Calculated properties

[PBEsol on r²SCAN geometries] clean Mo(110) surface, one impact of a neutral 5 eV F atom, at normal incidence, lateral offsets 0.87 Å from Mo at the top and 0.84 Å from Mo 2.1 Å down from the top, surface at 0 K (remark: not checked against measurements; one trajectory, not a mean): residual energy change of the relaxed slab with the F and everything it emitted, at rest, versus the pristine slab and the isolated projectile = -5.27 eV
[PBEsol on HSE06 geometries] ordered Hf₀.₅Zr₀.₅O₂ [No. 7], vacancy on the O sublattice adjacent to Hf-site Ga, polar orthorhombic phase, Hf and Zr in alternate (001) planes, charge +2, spin 1/2, on the O site with 2 Hf and 1 Zr at a mean 2.11 Å, about C1 symmetry, nucleus: Zr with 7 O at 2.02 to 2.32 Å, 2.32 Å from the atom with the most spin (remark: the isotropic part lacks core polarization): ⁹¹Zr anisotropic hyperfine coupling constant b (A∥ = a + 2b) = 0.36 MHz
[RPBE//rev-vdW-DF2] elementary step CH₂C(CH)CH* → CH₂CCH* + CH* on RuAl(110) with mixed Al/Ru termination: barrier height from the adsorbed reactant to the transition state = 0.27 eV
[DFT-PBEsol] diffusion of the pair of substitutional Sb and a vacancy on Si sites along the (131) twin boundary in C54 TiSi2, conventional cell with a the shortest and c the longest edge (remark: not checked against measurements): activation energy for migration along [101̄] = 1.76 eV, activation energy for in-plane migration normal to [101̄] = 2.06 eV, lowest activation energy for migration along the boundary minus that in the bulk = 0.76 eV, migration barrier in the easiest direction minus the bulk's, plus the segregation energy = -0.55 eV
[r²SCAN ΔSCF on r²SCAN+rVV10 geometries] bare β-Si3N4(0001), C atom (bonded to 2 C and F) of intact adsorbed hexafluorobutadiene, coverage 0.67 per nm² (remark: not checked against measurements; the surface is metastable, as it has a lower form; at best metastable, as a reacted form is lower; less sure, as electrons probably drifted into a level that the hole pulls down): C 1s binding energy shift with respect to C bonded to 2 C and F in the free C₄F₆ molecule = -0.61 eV, final-state (screening) part of the C 1s shift (relative to C bonded to 2 C and F in gaseous C4F6) = -1.91 eV
[LC-ωPBE-D3(BJ)/SMD//B3LYP-D4] the aqueous cleavage of the Sc-O bond of Sc(OH)2(H2O)-OSi(OH)3 (a cluster model of a silicate of Sc) by HF, 3 further explicit waters, etchant at 1 mol/L, a path on which the metal first binds the new group (remark: this method missed its lab check; the metal has fewer neighbors than in many solids, so may react far more easily than its film; the metal may hold too few waters; ωB97M-V's barriers on metals are below measured ones; forms with a further bridge, which can be much lower, were left out): Gibbs free energy barrier at 25 °C (largest rise from the reactants or any preceding minimum) = 51.6 kJ mol⁻¹, log10 of the reaction rate per bond in 1/s from the Eyring equation at 25 °C with 1 M etchant = 3.8
[RPBE] ruthenium at a Σ3 (112)[11̄0] symmetrical tilt grain boundary in face-centered cubic iridium, solute coverage 1.38 atoms/nm² (remark: the same calculation in r2SCAN missed its lab check; the solute's site lies off the boundary plane): strongest-binding-site segregation energy, relative to the most stable site in bulk Ir (negative if bound) = 0.01 eV
[r²SCAN on r²SCAN+rVV10 geometries] pristine β-Ga₂O₃(010), surface Ga atom (bonded to 3 O, and to Cl of the adsorbate; 0.2 Å below the adsorbate-free surface's top heavy atom; one of 2 alike) beside reacted BCl3 (split into BCl2 (on Ga and O) and Cl (on Ga)), surface coverage 0.73 nm⁻² (remark: the surface is metastable, as it has a lower form; other products may be lower): Bader charge on Ga in the ground state = 1.83 e, Bader charge of Ga with the core hole (hole charge included) = 2.19 e, CLS_max − CLS_min for Ga 2p3/2 over like atoms (initial state) = 0.06 eV